{"formula": "gaseous PbF2", "case": "name: lead difluoride", "xc": "B2GP-PLYP-D3(BJ)//ωB97X-D3(BJ)", "remark": "not checked against measurements", "vertical ionization energy [eV]": 11.80, "adiabatic ionisation potential (AIP) [eV]": 11.56, "vertical first electron affinity [eV]": 1.07, "EA (adiabatic) [eV]": 1.25, "first VDE of the corresponding monoanion [eV]": 1.39}
{"formula": "RuSb", "sg": "Pnma, orthorhombic", "case": "orientation-averaged, single crystal, diffuse surface scattering (p = 0)", "xc": "r2SCAN + a Boltzmann size-effect model", "remark": "not checked against measurements; its bulk resistivity comes from a calculation that missed its lab check", "thin-film resistivity at 295 K and 5 nm thickness [μΩ cm]": 81.6, "thin-film resistivity at 295 K and 10 nm thickness [μΩ cm]": 74.4, "thin-film resistivity at 295 K and 20 nm thickness [μΩ cm]": 70.9, "thin-film resistivity at 295 K and 50 nm thickness [μΩ cm]": 69.0}
{"formula": "Si₂H₆ adsorbed on the clean NiSi(010) surface, indexed in the Pnma setting with b shortest", "case": "molecularly adsorbed at 0.89 per nm²", "xc": "RPBE", "remark": "the thin slab distorts; the surface is metastable, as it has a lower form; at best metastable, as a reacted form is lower in r2SCAN+rVV10", "shortest interfacial Si-Ni bond, adsorbate Si to substrate Ni [angstrom]": 2.33}
{"formula": "breaking of the silicon-silicon bond in Si(OH)₃-SiH₃ (a molecular model of silicon) by liquid water", "case": "microsolvated by 2 additional waters, in pure water, associative channel", "xc": "ωB97M-V/SMD//B3LYP-D4", "remark": "this method missed its lab check; a structure keeps a stray imaginary mode", "electronic energy of the third intermediate relative to the separated reactants (with the bond broken and a new group on the center) [kJ/mol]": 50.8}
{"formula": "W(001)/orthorhombic Hf₀.₅Zr₀.₅O₂/W(001) stack with 6.0 extra O atoms per nm²", "case": "O atom (bonded to 1 W at 1.85 Å and 1 Hf at 1.96 Å with an angle of 126°; 1.5 Å into the orthorhombic Hf0.5Zr0.5O2 from the electrode's outer plane that the polarization points away from) in a stack", "xc": "PBEsol ΔSCF on r2SCAN geometries", "remark": "atoms' shifts narrowly missed their lab check; one small model of the interface; the stack has a lower, rebuilt form; the shift's zero is unsure by a few tenths of an eV", "O 1s photoelectron peak shift in binding energy, zeroed at the mean line 3 to 5.5 Å into the orthorhombic Hf₀.₅Zr₀.₅O₂ from the metal [eV]": -0.53, "initial-state part of the O 1s shift (relative to the mean line 3 to 5.5 Å from the metal in the orthorhombic Hf0.5Zr0.5O2) [eV]": 0.03, "final-state (screening) part of the O 1s shift (relative to the mean line 3 to 5.5 Å from the metal in the orthorhombic Hf0.5Zr0.5O2) [eV]": -0.56}
{"formula": "intermediate of the gas-phase reaction Al(CH3CH(CH3)O)(CH3)2 + Si(OH)3(Si(OH)3) → Al(Si(OH)3)(CH3)2 + Si(OH)3(OCH(CH3)2)", "case": "singlet, whose only reacting bonds are the old Al-O and the new Si-O; second reactant: a molecular model of an oxygen vacancy, which is an Si-Si bond; surface modeled: silica", "xc": "PBE0-D3(BJ)//ωB97X-D3(BJ)", "remark": "not checked against measurements", "enthalpy at 298 K with respect to the infinitely separated reactants [kJ/mol]": -70.0}
{"formula": "CH₂CHOH on the (110) surface of tungsten", "xc": "detailed balance with unit sticking on RPBE//rev-vdW-DF2", "remark": "the same calculation in rev-vdW-DF2 missed its lab check on binding energies", "log10 of the desorption rate constant in s⁻¹ at 200 °C": 7.8, "log10 of the desorption rate constant in s⁻¹ at 300 °C": 9.6, "log10 of the desorption rate constant in s⁻¹ at 400 °C": 10.8}
{"formula": "gaseous SnOBr", "case": "name: bromooxotin", "xc": "ωB97X-D3(BJ)", "Sn–O distance [angstrom]": 1.981, "Sn–Br distance [angstrom]": 2.487, "Br–Sn–O interatomic angle [deg]": 93}
{"formula": "free pair of neutral potassium and xenon atoms", "case": "state: lowest found, energy reference: free atoms", "xc": "scalar-relativistic ωB97M-V", "remark": "not checked against measurements", "V(r = 2 Å) [eV]": 8.936, "V(r = 2.2 Å) [eV]": 4.880, "V(r = 2.4 Å) [eV]": 2.632, "V(r = 2.6 Å) [eV]": 1.410, "V(r = 2.8 Å) [eV]": 0.757, "V(r = 3 Å) [eV]": 0.414}
{"formula": "uncharged aqueous species [VO₂(C₂H₄NO₂)(H₂O)]", "case": "distorted trigonal bipyramidal, singlet, ligand bound by 1 amine N and 1 carboxyl O; ligand, in any protonation state: glycinate", "xc": "ωB97M-V/SMD//B3LYP-D4 with no outer waters", "Wiberg index of the vanadium–carboxyl oxygen bond": 0.43, "V–ligand Wiberg bond order (amine N donor)": 0.43, "vanadium–oxo Wiberg bond order (WBO)": 1.85, "vanadium–water Wiberg bond order (WBO)": 0.31}
{"formula": "gas-phase reaction ReCp(CO)2(PF3) → ReCp(CO)(PF3) + CO", "xc": "ωB97M-V//PBE0-D3(BJ)", "remark": "not checked against measurements", "bond dissociation energy at 298 K (as an enthalpy) [kJ/mol]": 279.2, "Gibbs free energy of reaction at 298 K and 1 bar [kJ/mol]": 234, "Gibbs free energy of reaction at 500 K and 1 bar [kJ/mol]": 202, "Gibbs free energy of reaction at 700 K and 1 bar [kJ/mol]": 170}
{"formula": "dissociation of adsorbed N(CH₃)₃ into adsorbed CH₃N(CH₂)CH₃ and H on the Al/Ni-terminated NiAl(110) surface", "xc": "harmonic transition-state theory on RPBE//rev-vdW-DF2", "log10 k_f(200 °C) in s⁻¹": -2.1, "log10 k_f(300 °C) in s⁻¹": 0.5, "log10 k_f(400 °C) in s⁻¹": 2.3, "log10 of the site-normalized backward rate constant in s⁻¹ at unit coverages, 300 °C": 6.0, "log10 of the reactive sticking probability at 300 °C": -15.8}
{"formula": "reaction CH2* → CH* + H* on Si-terminated ZrSi2(021) (axes c < a < b)", "xc": "rev-vdW-DF2", "remark": "not checked against measurements", "ΔE of reaction with adsorbates at infinite separation [eV]": -0.38}
{"formula": "polar orthorhombic (Pca21) ZrO2 with Ca on 3.12% of the cation sites and compensating vacancies on 1.56% of the O sites", "case": "stress-free, one quasi-random Zr31CaO63 cell, uniform polarization reversal through the tetragonal structure", "xc": "r2SCAN", "remark": "not checked against measurements", "ΔE_sw (switching barrier) [meV per formula unit]": 31.0, "reaction energy of polarization switching, E_final − E_initial, without dopant rearrangement [meV per formula unit]": 13.3, "c-axis spontaneous polarization, half the polarization change on switching [μC/cm²]": 46.7}
{"formula": "gas-phase reaction NbOCl3 → NbCl3 + O", "xc": "r2SCAN+rVV10//PBE0-D3(BJ)", "remark": "not checked against measurements", "reaction enthalpy at 298 K [kJ/mol]": 751.2}
{"formula": "interstitial H near the interface of HfO2/SiO2 on Si(001)", "case": "0.2 Å into the amorphous SiO2 from interface 1, the upper (001) face of Si against SiO2, bonded to 2 Si at charge +1, bonded to 1 Si at charge -1", "xc": "HSE06", "remark": "one site in one model; a metastable level; this method missed its lab check", "(0/-1) charge transition level above the Si VBM [eV]": 0.66, "E_C − E_t (0/-1, Si) [eV]": 0.46, "ε(0/-1) − E_VBM, a-SiO₂ [eV]": 4.61, "E_CBM(a-SiO₂) − ε(0/-1) [eV]": 2.87, "ε(0/-1) − E_VBM, a-HfO₂ [eV]": 3.86, "E_CBM(a-HfO₂) − ε(0/-1) [eV]": 1.69}
{"formula": "the reaction Al(C2H5)(CH3)* → Al(CH3)* + C2H5* on Al-terminated Al3Ta(110)", "xc": "harmonic transition-state theory on rev-vdW-DF2", "remark": "this method missed its lab check on barriers", "log10 k_f(200 °C) in s⁻¹": 11.2, "log10 k_f(300 °C) in s⁻¹": 11.7, "log10 k_f(400 °C) in s⁻¹": 11.9, "log10 of the site-normalized backward rate constant in s⁻¹ at unit coverages, 300 °C": 13.1}
{"formula": "InGaZnO₄ in a low-density amorphous state at 4.75 g/cm³", "case": "In atom (bonded to 5 O at 2.12 to 2.24 Å), undefected host, quenched structure no. 7", "xc": "r2SCAN with semicore states", "remark": "such values missed their lab check, which had only other elements; a learned potential made the glass", "¹¹⁵In C_Q [MHz]": -169}
{"formula": "gas-phase reaction Pt(CO)3(PMe3) → Pt(CO)2(PMe3) + CO", "xc": "ωB97M(2)//PBE0-D3(BJ)", "remark": "not checked against measurements", "bond dissociation energy at 298 K (as an enthalpy) [kJ/mol]": 72.1}
{"formula": "CH2OH adsorbed on Mo(110) precovered with 10.7 F per nm²", "case": "1.12 nm² cell", "xc": "r2SCAN+rVV10//rev-vdW-DF2", "remark": "the same calculation in rev-vdW-DF2 missed its lab check on clean surfaces; the layer rearranges into a higher form than its reference, and a lower one may exist; the layer has a lower arrangement that the search missed", "formation energy E_f with respect to gaseous CH₄, H₂O and H₂ [eV]": 0.72, "weakening of adsorption relative to the clean surface (positive if weaker) [eV]": 0.25}
{"formula": "[Cu(NH₂OH)(OH)(H₂O)₃]⁺ in aqueous solution", "case": "square pyramidal, doublet, ligand bound by 1 amine N, protonated at O on N; ligand, in any protonation state: hydroxylamine", "xc": "B3LYP-D4/C-PCM with 12 explicit outer waters", "mean copper–amine nitrogen bond length [angstrom]": 2.035, "Cu–O(H) bond length (avg.) [angstrom]": 1.959, "mean Cu–O(water) bond distance [angstrom]": 2.129, "number of hydrogen bonds donated to outer-sphere water molecules": 6, "number of hydrogen bonds donated to the solute by outer-shell water molecules": 5}
{"formula": "dissociation of adsorbed SiCl(CH₃)₃ into adsorbed Si(CH₃)₃ and Cl on Cu(111)", "xc": "harmonic transition-state theory on r2SCAN+rVV10//rev-vdW-DF2", "remark": "the same calculation in rev-vdW-DF2 missed its lab check on barriers", "log10 k_f(200 °C) in s⁻¹": 1.8, "log10 k_f(300 °C) in s⁻¹": 3.6, "log10 k_f(400 °C) in s⁻¹": 4.9, "log10 of the site-normalized backward rate constant in s⁻¹ at unit coverages, 300 °C": 0.2, "log10 of the reactive sticking probability at 300 °C": -7.2}
{"formula": "SiH₂Cl₂ on a Si(100)-(2×1) slab whose dimers each hold one NH₂ and one H, with all NH₂ on the same side of the row", "case": "coverage 0.85 per nm², reacted: split into SiNH4Cl (with NH2 from the surface, unbound) and Cl (on Si), 1 Si-Cl bond opened", "xc": "r2SCAN+rVV10", "remark": "not checked against measurements; other products may be lower", "reactive adsorption energy relative to the gas-phase molecule (negative = exothermic) [eV]": -0.74}
{"formula": "Ge(100)-(2×1), with one SH and one H on each dimer, and every SH on the same side of the row", "case": "band of the Ge-S stretch of SH bonded to Ge (mixed with the motion of the slab's own bonds; 4 modes per cell), 1.3 nm² cell", "xc": "PBEsol", "remark": "not checked against measurements; rough, from few k-points", "infrared band strength per cell, summed over the two in-plane axes [km/mol]": 83}
{"formula": "TiN(100) (clean surface)", "case": "reaction [C5H7O2]* + Mo(C6H6)2 → [C5H7O2]Mo(C6H6)* + C6H6 at a full inhibitor layer of acetylacetone (enol) (bound by Hacac → C5H7O2* + ½ H2; 3.4 per nm²), 1.78 nm² slab cell, gas phase at 10 Pa", "xc": "transition-state theory on r2SCAN+rVV10", "remark": "not checked against measurements; a higher saddle may lie on the way; a spectator ligand has slipped on or left its metal; an unconfirmed saddle; its electronic state is in doubt; with estimated vibrations", "activation energy for reaction out of the adsorbed state from the Arrhenius equation at 250 °C [eV]": 3.94, "log10 of the first-order pre-exponential factor for reaction of the adsorbed species in s⁻¹ at 250 °C": 12.7, "log10 of the rate constant from the adsorbed state in s⁻¹ at 250 °C": -25.2}
{"formula": "the second transition state in the aqueous cleavage of the Si-N bond of Si(OH)3-NHSiF3 (a cluster model of silicon nitride) by HF with H3O⁺", "case": "3 further explicit waters, etchant at 1 mol/L, its parts already together, associative path; at this point: H transfer", "xc": "B3LYP-D4/C-PCM", "Si–N(leaving group) distance [angstrom]": 1.744, "abs(ν_imag) [1/cm]": 319}
{"formula": "Mo₃Si", "sg": "Pm3̄n, cubic", "case": "unsupported 0.67-nm-thick nanosheet with (100) faces, made, 5-atomic-layer film at 300 K, mixed Mo–Si termination at each surface, current flow along the less conducting <100> direction in the film plane", "xc": "r2SCAN", "remark": "not checked against measurements", "ballistic conductance normalised to width [G₀/nm]": 6.45, "specific ballistic conductance G_b/A [×10¹⁵ S/m²]": 0.744, "bulk-normalized ballistic conductance per area": 0.901, "electrical conductivity normalized to the bulk value for the same constant relaxation time": 0.725}
{"formula": "NiLuC₂", "sg": "Amm2, orthorhombic", "case": "r2SCAN-relaxed structure, a < b < c", "xc": "PBEsol + Boltzmann transport with a constant relaxation time", "remark": "the same calculation in r2SCAN missed its lab check on Hall coefficients for a constant mean free path; the lattice has imaginary phonons at 295 K in one or more functionals; a component's sign depends on the scattering that is assumed; so anisotropic that a polycrystal's value can lie far from the mean", "initial slope dρ_H/dB of the ordinary Hall resistivity for B ∥ a at 295 K (negative if electron-like) [×10⁻¹⁰ m³/C]": 33.3, "ordinary R_H at 295 K (H ∥ b, low-field limit, negative if electron-like) [×10⁻¹⁰ m³/C]": 0.978, "low-field ordinary Hall coefficient R_H at 295 K for B ∥ c [×10⁻¹⁰ m³/C]": 1.36, "orientation-averaged normal Hall coefficient at 295 K (low field, negative for n-type conduction) [×10⁻¹⁰ m³/C]": 11.9}
{"formula": "amorphous Si3N4 with 4.3 F and 4.3 NH per nm²", "case": "etch step (*N)SiF3 + FNO(g) → *N(NO) + SiF4(g) (FNO breaking the last Si-N back bond; once the site has reacted with 2 HF), at the Si that starts bonded to F at 1.57, F at 1.58, F at 1.58 and N at 1.67 Å, whose 1.67 Å bond breaks, 1.16 nm² cell", "xc": "transition-state theory on RPBE//r2SCAN+rVV10", "remark": "r2SCAN+rVV10 missed its lab check on barriers; a lower path may exist; its edge-sharing tetrahedra may be unusually reactive; one patch of a glass that a learned potential made; one site of one small amorphous model; the surface is metastable, as it has a lower form", "log₁₀[r(1 Torr, 25 °C)/s⁻¹] for reaction from the gas phase (r per free site)": -12.7, "log₁₀[r(1 Torr, 250 °C)/s⁻¹] for reaction from the gas phase (r per free site)": -6.9, "log₁₀[r(1 Torr, 600 °C)/s⁻¹] for reaction from the gas phase (r per free site)": -3.7}
{"formula": "AlB2-type TaB₂", "case": "r2SCAN-relaxed structure", "xc": "LAK + Boltzmann transport with a constant mean free path", "remark": "the same calculation in r2SCAN missed its lab check", "initial slope dρ_H/dB of the ordinary Hall resistivity for B ∥ a at 295 K (negative if electron-like) [×10⁻¹⁰ m³/C]": -1.20, "low-field ordinary Hall coefficient R_H at 295 K for B ∥ c [×10⁻¹⁰ m³/C]": -0.944, "orientation-averaged normal Hall coefficient at 295 K (low field, negative for n-type conduction) [×10⁻¹⁰ m³/C]": -1.12}
{"formula": "pristine AlN (101̄0) facet", "case": "adsorbed product of the step Hf(NMe2)4 → Hf(NMe2)3* + NMe2*, coverage = 1.08/nm2", "xc": "r2SCAN on r2SCAN+rVV10 geometries", "remark": "the product may have lower forms", "adsorbate-induced vacuum level shift relative to the adsorbate-free surface [eV]": -1.08}
{"formula": "amorphous In-Ga-Zn oxide (In:Ga:Zn = 1:3:6)", "case": "O atom (bonded to 1 Ga and 2 Zn at 1.81 to 2.01 Å), defect-free, quenched sample 4", "xc": "LAK on r2SCAN geometries", "remark": "such values missed their lab check; a learned potential made the glass; the sign means little, as η is near 1", "¹⁷O NMR quadrupolar coupling parameter C_Q [MHz]": -4.62}